First-principles data

compound & symmetry & system & functional & average volume per atom [A^3/atom] \\
\hline
InCu$_7$O$_4$ & No. 12 & +1.2% (001) biaxial strain & DFT (PBE) & 15 \\
Nb2W2Se7Te & Cm & -1.5% biaxial strain in the (100) plane & GFN1-xTB (tight binding) & 18 \\
Al$_2$Ni & No. 164 & - & DFT (PBEsol) & 14 \\
W$_2$SSe$_3$ & No. 12 & +3% (100) biaxial strain & MACE-MPA-0+D3(BJ) (machine-learned potential) & 21 \\
CsNaPb$_2$I$_6$ & No. 123 & - & DFT (PBEsol) & 49 \\
TiSi$_3$O$_8$ & No. 5 & - & SevenNet-0+D3(BJ) (machine-learned potential) & 17 \\
Ir$_4$GeSi$_3$ & No. 6 & - & DFT (PBE) & 15 \\
CoZn$_2$Te$_3$ & No. 44 & - & MACE-MPA-0 (machine-learned potential) & 28 \\